Simulation summary

Formula  Symmetry  Case  Functional  Remark  Result
ordered GeS0.5Te0.5  Cm, no. 8  -  SevenNet-l3i5 (machine-learned potential)  doubtful: it relaxed to a cell whose proportions differ from the given one's by over 8%  min. optical phonon freq. at Γ (imag. as negative) 57.77 cm^-1
C40 VSi2  P6222, no. 180  +2.25% shear, axes [11-20] and [1-100]  DFT-PBEsol  -  min. optical phonon freq. at Γ (imag. as negative) 156.1 cm^-1
Mo4Nb  R-3m, no. 166  cell parameters taken from VMo4  DFT (r2SCAN)  -  min. optical phonon freq. at Γ (imag. as negative) 223.5 cm^-1
SnMg3SrN4  Cm, no. 8  under biaxial strain of +2.25% in the (001) plane  DFT (r2SCAN)  -  min. optical phonon freq. at Γ (imag. as negative) 61.13 cm^-1
Y2C3N6  C2/m, no. 12  -  DFT (r2SCAN)  -  min. optical phonon freq. at Γ (imag. as negative) 110.5 cm^-1; directionally averaged lattice thermal conductivity κ_L at 300 K 9.566 W m-1 K-1; isotopically pure lattice thermal conductivity κ_pure at 300 K, averaged over x, y and z 9.571 W m-1 K-1
V5WC3  P3m1  -  MACE-MPA-0 (machine-learned potential)  -  min. optical phonon freq. at Γ (imag. as negative) 50.04 cm^-1
ordered Ge0.1Sn0.9  R3m, no. 160  (0001) biaxial strain, ε_∥ = +3%, ε_⊥ = 0  DFT (r2SCAN)  -  min. optical phonon freq. at Γ (imag. as negative) 27.85 cm^-1
In4AlAs3Sb2  R3m  +1.5% biaxial strain in the (0001) plane  DFT-PBEsol  -  min. optical phonon freq. at Γ (imag. as negative) 27.19 cm^-1